Calculations on the second intermediate in the aqueous cleavage of the Ge-O bond of GeCl2(OH)-OGeH3 (a cluster model of GeO2) by F⁻ (3 further explicit waters, etchant at 1 mol/L, associative path; at this point: adduct) with ωB97M-V/SMD//B3LYP-D4 yield a Ge–O(leaving group) Wiberg bond index of 0.65, an IAO partial charge of the central Ge of 1.48 e, an IAO-derived partial atomic charge on the O being displaced of -0.91 e and a WBI of the newly formed Ge–F bond of 0.48.
With ωB97M-V/SMD//B3LYP-D4, we obtain for aqueous Ge(GeH3)3-OH (before any attack on the bond shown by the dash) a Ge–O(leaving group) Wiberg bond index of 0.73, an IAO partial charge of the central Ge of 0.46 e, an IAO-derived partial atomic charge on the O being displaced of -0.89 e, a highest occupied molecular orbital (HOMO) energy of -8.948 eV and a lowest virtual orbital energy ε_L (possibly a diffuse state) of 0.971 eV.
With ωB97M-V/SMD//B3LYP-D4, we obtain for the third transition state of the Ge-O cleavage reaction in the aqueous etching of GeO₂ by HF (modeled with the Ge(OGeH₃)(OH)₂-OGeH₃ cluster) (3 further explicit waters, etchant at 1 mol/L, associative path; at this point: Ge-O breaks) a Ge–O(leaving group) Wiberg bond index of 0.11, an IAO partial charge of the central Ge of 1.79 e and an IAO-derived partial atomic charge on the O being displaced of -0.85 e.
With ωB97M-V/SMD//B3LYP-D4, we obtain for the first intermediate in the aqueous cleavage of the Ge-O bond of Ge(OH)3-OH by HF with H3O⁺ (3 further explicit waters, etchant at 1 mol/L, its parts already together, associative path; at this point: adduct) a Ge–O(leaving group) Wiberg bond index of 0.64, an IAO partial charge of the central Ge of 1.78 e, an IAO-derived partial atomic charge on the O being displaced of -0.81 e and a WBI of the newly formed Ge–F bond of 0.47.
With ωB97M-V/SMD//B3LYP-D4, we obtain for the first transition state in the aqueous cleavage of the Ge-O bond of Ge(OH)3-OSiH3 (a cluster model of SiGe's oxide) by HBr (3 further explicit waters, etchant at 1 mol/L, its parts already together, associative path; at this point: Ge-Br forms and 2 H transfers) a Ge–O(leaving group) Wiberg bond index of 0.46, an IAO partial charge of the central Ge of 1.59 e, an IAO-derived partial atomic charge on the O being displaced of -0.88 e and a WBI of the forming Ge–Br bond of 0.55.
With ωB97M-V/SMD//B3LYP-D4, we obtain for the sixth transition state in the aqueous cleavage of the Ge-O bond of Ge(OH)2F-OSiH3 (a cluster model of SiGe's oxide) by HF with H3O⁺ (3 further explicit waters, etchant at 1 mol/L, its parts already together, associative path; at this point: Ge-O breaks) a Ge–O(leaving group) Wiberg bond index of 0.07, an IAO partial charge of the central Ge of 1.83 e and an IAO-derived partial atomic charge on the O being displaced of -0.90 e.
With ωB97M-V/SMD//B3LYP-D4, we obtain for the first transition state for Ge–O bond cleavage in GeH₂(SiH₃)-OH (SiGe cluster model) by HCl in water (3 further explicit waters, etchant at 1 mol/L, its parts already together, associative path; at this point: Ge-Cl forms and 2 H transfers) a Ge–O(leaving group) Wiberg bond index of 0.61, an IAO partial charge of the central Ge of 0.60 e, an IAO-derived partial atomic charge on the O being displaced of -0.85 e and a WBI of the forming Ge–Cl bond of 0.14.
Calculations on the first transition state in the aqueous cleavage of the Ge-O bond of GeCl2(OH)-OGeH3 (a cluster model of GeO2) by acid hydrolysis with H3O⁺ (3 further explicit waters, etchant at 1 mol/L, associative path; at this point: Ge-O forms) with ωB97M-V/SMD//B3LYP-D4 yield a Ge–O(leaving group) Wiberg bond index of 0.83, an IAO partial charge of the central Ge of 1.43 e, an IAO-derived partial atomic charge on the O being displaced of -0.89 e and a WBI of the forming Ge–O bond of 0.09.
Calculations on the fourth transition state in the aqueous cleavage of the Ge-O bond of GeCl2(OH)-OGeH3 (a cluster model of GeO2) by F⁻ (3 further explicit waters, etchant at 1 mol/L, associative path; at this point: Ge-O breaks) with ωB97M-V/SMD//B3LYP-D4 yield a Ge–O(leaving group) Wiberg bond index of 0.09, an IAO partial charge of the central Ge of 1.48 e and an IAO-derived partial atomic charge on the O being displaced of -0.86 e.
Calculations on the first transition state in GeO₂ etching by aqueous HF with H₃O⁺, modeled as Ge-O bond breaking in the GeCl₃-OGeH₃ cluster (3 further explicit waters, etchant at 1 mol/L, its parts already together, associative path; at this point: Ge-F forms and H transfer) with ωB97M-V/SMD//B3LYP-D4 yield a Ge–O(leaving group) Wiberg bond index of 0.78, an IAO partial charge of the central Ge of 1.25 e, an IAO-derived partial atomic charge on the O being displaced of -0.88 e and a WBI of the forming Ge–F bond of 0.15.
With ωB97M-V/SMD//B3LYP-D4, we obtain for the first transition state in GeO₂ etching by aqueous HF with H₃O⁺, modeled as Ge-O bond breaking in the Ge(OH)F₂-OGe(OH)₃ cluster (3 further explicit waters, etchant at 1 mol/L, its parts already together, associative path; at this point: Ge-F forms and H transfer) a Ge–O(leaving group) Wiberg bond index of 0.80, an IAO partial charge of the central Ge of 1.90 e, an IAO-derived partial atomic charge on the O being displaced of -0.92 e and a WBI of the forming Ge–F bond of 0.08.
Calculations on the second saddle point on the path by which F⁻ cleaves the Ge–O bond of the GeO₂ model compound Ge(OGeH₃)(OH)₂-OGeH₃ in water (3 further explicit waters, etchant at 1 mol/L, associative path; at this point: Ge-O breaks and 2 H transfers) with ωB97M-V/SMD//B3LYP-D4 yield a Ge–O(leaving group) Wiberg bond index of 0.37, an IAO partial charge of the central Ge of 1.72 e and an IAO-derived partial atomic charge on the O being displaced of -0.82 e.
With ωB97M-V/SMD//B3LYP-D4, we obtain for the third transition state in the aqueous cleavage of the Ge-O bond of Ge(OH)3-OGe(OH)3 (a cluster model of GeO2) by HF with H3O⁺ (3 further explicit waters, etchant at 1 mol/L, its parts already together, associative path; at this point: Ge-O breaks) a Ge–O(leaving group) Wiberg bond index of 0.10, an IAO partial charge of the central Ge of 1.84 e and an IAO-derived partial atomic charge on the O being displaced of -0.84 e.
Calculations on the sixth intermediate in the aqueous cleavage of the Ge-O bond of GeCl3-OGeH3 (a cluster model of GeO2) by H2O2 (keeping its O-O bond) (3 further explicit waters, etchant at 1 mol/L, associative path; at this point: adduct) with ωB97M-V/SMD//B3LYP-D4 yield a Ge–O(leaving group) Wiberg bond index of 0.41, an IAO partial charge of the central Ge of 1.26 e and an IAO-derived partial atomic charge on the O being displaced of -0.77 e.
With ωB97M-V/SMD//B3LYP-D4, we obtain for intermediate 2 of the Ge(OH)₂F-OGe(OH)₃ + HF₂⁻ reaction in water (Ge–O scission, cluster model of GeO₂) (3 further explicit waters, etchant at 1 mol/L, associative path; at this point: adduct) a Ge–O(leaving group) Wiberg bond index of 0.52, an IAO partial charge of the central Ge of 1.78 e and an IAO-derived partial atomic charge on the O being displaced of -0.94 e.
With ωB97M-V/SMD//B3LYP-D4, we obtain for the second intermediate in the aqueous cleavage of the Ge-O bond of GeCl3-OGeH3 (a cluster model of GeO2) by acid hydrolysis with H3O⁺ (3 further explicit waters, etchant at 1 mol/L, associative path; at this point: adduct) a Ge–O(leaving group) Wiberg bond index of 0.60, an IAO partial charge of the central Ge of 1.27 e and an IAO-derived partial atomic charge on the O being displaced of -0.76 e.